DFT results

| Crystal | Case | Method | Remark | net growth per cycle of molybdenum at a deposition temperature of 100 °C [atoms/nm²] | net growth per cycle of molybdenum at a deposition temperature of 200 °C [atoms/nm²] | net growth per cycle of molybdenum at a deposition temperature of 300 °C [atoms/nm²] |
|---|---|---|---|---|---|---|
| Mo deposition on an Mo(110) substrate by thermal ALD with sequential exposures to MoBr4 and then CH3CH(CH3)OH | doses: 10 Pa for 2 s then 100 Pa for 10 s, with 5 s purges | a mean-field microkinetic model on RPBE//rev-vdW-DF2 (worse than guessing on published processes) | this model missed its lab check; no growth of Mo; that may be false, as this functional puts deposition too far uphill | 0.00 | 0.00 | 0.00 |